Computed values

Q: What does PET-OMat-S (machine-learned potential) give for Cu3Fe (Cmcm) (remark: doubtful)?
A: The bulk modulus is 140 GPa.

Q: What does DFT-LDA give for VAu3 (Pm-3m) (spins tetrahedral)?
A: The density of states within about 0.4 eV of the Fermi level is 1.252 states/eV per atom, the largest spin moment on one atom is 2.449 μB and the energy relative to the parallel start is 131.1 meV per V atom.

Q: What does CHGNet 0.3.0 (machine-learned potential) give for BaRhSi (P213) (-3% biaxial strain in the (110) plane)?
A: The volume is 24.4 Å³ per atom.

Task: estimate the DFT (PBEsol) result for MgGa6Al (P4/mmm) (at 5 GPa).
Answer: density of states within about 0.2 eV of the Fermi level 0.359 states/eV per atom

Task: estimate the HSE06 hybrid DFT result for SrIr2O6 (P-31m) (+1.5% uniaxial strain along [0001]).
Answer: density of states within about 0.2 eV of the Fermi level 0.105 states/eV per atom, spin polarisation near the Fermi level -100 % and largest spin moment on one atom 1.102 μB

Q: What does DFT-LDA give for CdI2-type SiS2?
A: The energy relative to the C2/m structure is -112.4 meV/atom.

Task: estimate the DFT (PBEsol) result for Ir3NbV2 (P4/mmm).
Answer: lowest optical phonon at the zone centre (negative if imaginary) 76.55 cm⁻¹

Q: What does DFT (PBEsol) give for alpha-NbO2 (I4_1/a) (-0.5% biaxial strain parallel to (001)) (remark: without LO-TO splitting)?
A: The highest zone-center phonon is 759 cm⁻¹.

Task: estimate the DFT (PBEsol) result for BiInK2I6 (R3).
Answer: electron effective mass 0.28 electron masses

Q: What does HSE06 hybrid DFT give for TiTlLiF6 (P312)?
A: The lattice constant a is 5.274 Å, the lattice constant c is 6.092 Å, the density is 4.222 g/cm³, the mean distance to the nearest neighbour is 1.999 Å, the shortest distance from Tl to its first shell of neighbours is 2.834 Å and the longest distance from Tl to its first shell of neighbours is 2.834 Å.

Task: estimate the DFT-LDA result for AgLi2F3 (P-3m1) (pressurized to 6 GPa).
Answer: median energy of the optical transitions 7.786 eV

Q: What does QSGW give for Xe (Im-3m) (pressurized to 1 GPa)?
A: The theoretical band gap is 9.94 eV.
Experimentally, Xe (solid, Fm-3m) at ambient pressure has a band gap of 9.28 eV (exciton absorption spectrum).

Q: What does r2SCAN meta-GGA give for InCuAu2 (Fm-3m)?
A: The density is 13.95 g/cm³, the mean distance to the nearest neighbour is 2.807 Å, the lattice constant a is 6.483 Å and the mean distance from the In site to its 8 nearest neighbours is 2.807 Å.

Q: What does HSE06 hybrid DFT give for AuPt5 (P4/mmm)?
A: The theoretical band gap is 0.00 eV.

Task: estimate the HSE06 hybrid DFT result for NiFe7 (P2/m).
Answer: magnetic moment 2.54 μB per atom

Q: What does DFT (PBEsol) give for Cr3Si-type V3Ge (sheared by +3.38% between the [001] and [110] axes)?
A: The density of states within about 0.2 eV of the Fermi level is 1.476 states/eV per atom, the energy relative to the unstrained cell is 1.456 meV/atom and the shear stress is 1.677 GPa.

Q: What does r²SCAN+D3(BJ) give for C18H12N2O2 (C2) (at 2 GPa)?
A: The lattice constant a is 14.86 Å, the lattice constant b is 7.905 Å, the lattice constant c is 5.043 Å, the density is 1.617 g/cm³, the mean distance to the nearest neighbour is 1.161 Å and the shortest distance from C to its first shell of neighbours is 1.076 Å.

Task: estimate the optPBE-vdW result for Ni3PtGe2 (P3m1).
Answer: density of states within about 0.4 eV of the Fermi level 0.520 states/eV per atom

Q: What does r²SCANh give for TiO2 (P6_3/mmc) (pressurized to 8 GPa)?
A: The theoretical smallest direct gap is 5.011 eV.
In the lab, TiO2 (anatase, I41/amd) at ambient pressure shows a smallest direct gap of 3.5 eV.

Task: estimate the GW (G₀W₀@PBEsol) result for ZnMgSr4Sb4 (Cm) (-1.5% biaxial strain parallel to (001)).
Answer: theoretical band gap 1.27 eV

Task: estimate the HSE06 hybrid DFT result for Ac2SeTeH2 (P-3m1).
Answer: theoretical smallest direct gap 2.913 eV, shear modulus (Hill average) 42.95 GPa, Young's modulus (Hill average) 105.0 GPa, elastic constant C11 122.6 GPa, elastic constant C12 34.36 GPa and elastic constant C13 37.01 GPa

Task: estimate the MACE-MPA-0 (machine-learned potential) result for PbAu5Ge (P4/mmm).
Answer: elastic constant C44 2.40 GPa, Poisson's ratio (Hill average) 0.476, longitudinal speed of sound in a polycrystal 2.470 km/s, transverse speed of sound in a polycrystal 0.528 km/s and elastic Debye temperature 65.50 K

Q: What does HSE06 hybrid DFT give for Pd2Co3Ge3 (P3m1) (at the lattice parameters of Co3Pd2Ni3)?
A: The magnetic moment is 0.59 μB per atom.

Q: What does DFT-LDA give for PtSnHfSe6 (P3m1) (at the lattice parameters of HfSnPtS6)?
A: The density of states within about 0.2 eV of the Fermi level is 0.159 states/eV per atom.